First-principles data

compound & case & theory & remark & result \\
\hline
asymmetric 33.6° grain boundary (-2 -13 5)/(-3 -3 2) (Σ33) in CsCl-type RuAl & - & DFT (PBEsol) & not checked against measurements & GB energy 1.67 J/m^2 \\
fcc Al Σ9 (221)[1-10] symmetric tilt GB & - & RPBE & the same calculation in r2SCAN missed its lab check & GB energy 0.450 J/m^2 \\
Σ9 (110)/(-7-78)[1-10] asymmetric tilt grain boundary in bcc Mo & - & DFT (PBEsol) & the same calculation in r2SCAN missed its lab check & GB energy 2.215 J/m^2 \\
Σ57 (227)[1-10] symmetric tilt grain boundary in fcc Cu & - & DFT (PBEsol) & the same calculation in r2SCAN missed its lab check; a lower structure may exist & GB energy 0.665 J/m^2 \\
Σ5 [001](310) symmetrical tilt boundary in face-centered cubic rhodium & - & r2SCAN meta-GGA & this method missed its lab check & GB energy 1.458 J/m^2; excess volume per unit interface area 0.35 Å \\
asymmetric 43.2° grain boundary (5 -8 4)/(-10 -2 1) (Σ35) in L12 Zr3Al & - & DFT (PBEsol) & not checked against measurements & GB energy 1.06 J/m^2 \\
(10-13) symmetric tilt boundary about the [1-210] axis in hexagonal close-packed Os & - & RPBE & the same calculation in r2SCAN missed its lab check & GB energy 0.852 J/m^2 \\
Σ21(4-21)[11-2] STGB in fcc Ir & - & DFT (PBEsol) & the same calculation in r2SCAN missed its lab check & GB energy 1.926 J/m^2 \\
the (221)[1-10] symmetric tilt grain boundary in rutile TiO2 & - & DFT (PBEsol) & not checked against measurements; may depend on the cell's size & GB energy 0.936 J/m^2 \\
the Σ9 (111)/(-1-15)[1-10] asymmetric tilt grain boundary in rock-salt TiN & - & r2SCAN meta-GGA & not checked against measurements; a lower structure may exist & GB energy 2.459 J/m^2; interfacial excess volume per unit area 0.52 Å \\
Σ21 (541)[-111] symmetric tilt grain boundary in CsCl-type RhAl & - & r2SCAN meta-GGA & not checked against measurements & GB energy 1.472 J/m^2; excess volume per unit interface area 0.34 Å \\
Σ29 (423)[11-2] symmetric tilt grain boundary in bcc Nb & - & r2SCAN meta-GGA & this method missed its lab check & GB energy 1.09 J/m^2; excess volume per unit interface area 0.10 Å \\
Σ59 (553)[1-10] symmetric tilt grain boundary in CsCl-type IrAl & - & r2SCAN meta-GGA & not checked against measurements & GB energy 1.461 J/m^2; excess volume per unit interface area 0.56 Å \\
(-101) twin interface in monoclinic ZrO2 & - & DFT (PBEsol) & not checked against measurements & GB energy 0.642 J/m^2 \\
the (201) twin boundary in β-Ga2O3 & - & HSE06 hybrid DFT & not checked against measurements; may depend on the cell's size & GB energy 0.961 J/m^2 \\
the (11-21) twin boundary in WC-type MoP & - & RPBE & not checked against measurements & GB energy 0.965 J/m^2 \\
Σ31 (651)[-111] symmetric tilt grain boundary in bcc Ta & - & RPBE & the same calculation in r2SCAN missed its lab check; may depend on the cell's size & GB energy 1.014 J/m^2 \\
Σ13[001](320) symmetrical tilt grain boundary in FCC silver & - & DFT (PBEsol) & the same calculation in r2SCAN missed its lab check & GB energy 0.585 J/m^2 \\
Σ13 (510)[001] symmetric tilt grain boundary in fluorite CoSi2 & - & r2SCAN meta-GGA & not checked against measurements & GB energy 1.25 J/m^2; excess volume per unit interface area 0.19 Å \\
(1 1 -2 12) symmetric tilt boundary about the [1-100] axis in hexagonal close-packed Ru & - & RPBE & the same calculation in r2SCAN missed its lab check & GB energy 1.904 J/m^2 \\
Σ27 (115)[1-10] symmetric tilt grain boundary in CsCl-type NiAl & - & DFT (PBEsol) & not checked against measurements & GB energy 1.112 J/m^2 \\
Σ9 (5 5 11)/(1 1 13)[1-10] asymmetric tilt grain boundary in diamond-cubic Si & - & HSE06 hybrid DFT & not checked against measurements; a lower structure may exist & GB energy 0.846 J/m^2 \\
(111) twin boundary of MnP-structured NiSi & - & DFT (PBEsol) & not checked against measurements & GB energy 0.825 J/m^2 \\
(314)-twinned interface between two C11b WSi2 crystals & - & RPBE & not checked against measurements & GB energy 1.881 J/m^2 \\
the Σ51 (117)[1-10] symmetric tilt grain boundary in rock-salt MgO & - & r2SCAN meta-GGA & not checked against measurements & GB energy 2.053 J/m^2; interfacial excess volume per unit area 1.30 Å \\
non-symmetric 60° GB on (1 2 0)_1/(-1 5 0)_2 in TiSi2 (Strukturbericht C54) & a shortest, c longest & RPBE & not checked against measurements & GB energy 0.86 J/m^2 \\
asymmetric 41.0° grain boundary (1 -11 7)/(3 -3 1) (Σ57) in fluorite NiSi2 & - & r2SCAN meta-GGA & not checked against measurements & GB energy 0.93 J/m^2 \\
Σ73 (11 -3 4)[11-2] symmetric tilt grain boundary in bcc W & - & r2SCAN meta-GGA & this method missed its lab check & GB energy 2.759 J/m^2; excess volume per unit interface area 0.31 Å \\
(31-41) twin boundary in hcp titanium & - & DFT (PBEsol) & the same calculation in r2SCAN missed its lab check; may depend on the cell's size; the boundary is a wide layer & GB energy 0.554 J/m^2 \\
the asymmetric 48.2° grain boundary (5 -7 1)/(-1 -1 1) (Σ15) in fluorite PtAl2 & - & r2SCAN meta-GGA & not checked against measurements & GB energy 0.84 J/m^2 \\
the (114)[1-10] symmetric tilt grain boundary in C11b MoSi2 & - & r2SCAN meta-GGA & not checked against measurements & GB energy 1.928 J/m^2; interfacial excess volume per unit area 0.18 Å \\
(31-41) twin interface in hcp Re & - & r2SCAN meta-GGA & this method missed its lab check & GB energy 1.55 J/m^2; excess volume per unit interface area 0.24 Å \\